Computed values

Compound  Case  Theory  Remark  Result
subsurface C interstitial at the Si-terminated Mo₃Si(110) surface  energetically most favourable site 2.15–4.3 Å into the slab, at 1.5 C atoms per square nanometre  rev-vdW-DF2  this method missed its lab check on pure metals  E_abs (C reference: CH₄(g) − 2 H₂(g), exothermic if < 0) 3.78 eV; ΔE relative to on-surface C 1.39 eV
interstitial fluorine in the subsurface region of stepped Mo(321)  energetically most favourable site 2.15–4.3 Å into the slab, at 1.8 F atoms per square nanometre  rev-vdW-DF2  this method missed its lab check on pure metals  reaction energy for HF(g) → F(absorbed) + ½ H₂(g) (negative if exothermic) 3.98 eV; ΔE relative to on-surface F 5.94 eV